Calculated properties

* bare Ru(0001), reaction PhPO3H2 → C6H6O3P* + H* (by O-H scission; PhPO3H2 = phenylphosphonic acid), 1.01 nm² cell, gas at 10 Pa: transition-state theory on rev-vdW-DF2//r2SCAN+rVV10 (remark: this method missed its lab check on sticking probabilities) Arrhenius activation energy of the reaction from the adsorbed state at 250 °C 0.10 eV, log10[k(250 °C)/s⁻¹] for the adsorbed precursor state reacting 11.7, common logarithm of the rate coefficient for the reverse process (per second) at 250 °C 0.9, log10 of the reaction probability at 250 °C 0.0
* amorphous SiO₂ with 4.1 OH per 100 Å² of surface, reaction [C4H9O3P]H* + RuO4 → [C4H9O3P]ORuO2(OH)* at a full inhibitor layer of butylphosphonic acid (bound by BuPO3H2 + OH* → PC4H10O3* + H2O; 3.4 per nm²), 1.45 nm² supercell, gas pressure 10 Pa: transition-state theory on r2SCAN+rVV10 (remark: not checked against measurements; one patch of a glass that a learned potential made; the slab has a lower form; with estimated vibrations) Arrhenius activation energy of the reaction from the adsorbed state at 250 °C 1.07 eV, log10 of the forward prefactor in s⁻¹ at 250 °C, with the adsorbed state as the initial state 12.2, log10[k(250 °C)/s⁻¹] for the adsorbed precursor state reacting 1.9, common logarithm of the rate coefficient for the reverse process (per second) at 250 °C -3.9, log10 of the reaction probability at 250 °C -8.7
* clean (110) facet of Mo, reaction [C2H5O]* + HfCl4 → Cl* + [C2H5O]HfCl3 at a full inhibitor layer of ethanol (bound by EtOH → C2H5O* + ½ H2; 5.9 per nm²), less one molecule per cell,, 1.54 nm² supercell, gas pressure 10 Pa: transition-state theory on optB88-vdW//r2SCAN+rVV10 (remark: not checked against measurements; from a constrained structure, not a true saddle; its electronic state is in doubt; the reference layer relaxed to a lower form; the top may be a constrained point on the way into the layer; with estimated vibrations) Arrhenius activation energy of the reaction from the adsorbed state at 250 °C 0.84 eV, log10[k(250 °C)/s⁻¹] for the adsorbed precursor state reacting 4.8
* amorphous Al2O3 with 7.2 OH per nm², reaction [C2H3O2]* + HfCl4 → Cl* + [C2H3O2]HfCl3* at a full inhibitor layer of acetic acid (bound by AcOH + OH* → C2H3O2* + H2O; 5.4 per nm²), 1.11 nm² cell, gas at 10 Pa: transition-state theory on ωB97M-V//r2SCAN+rVV10 (remark: not checked against measurements; one patch of a glass that a learned potential made; the reference layer relaxed to a lower form; the slab has a lower form; with estimated vibrations) Arrhenius activation energy of the reaction from the adsorbed state at 250 °C 2.12 eV, log10[k(250 °C)/s⁻¹] for the adsorbed precursor state reacting -7.3, common logarithm of the rate coefficient for the reverse process (per second) at 250 °C 12.7, log10 of the site-normalised forward rate (s⁻¹) at 250 °C, reverse step neglected -7.3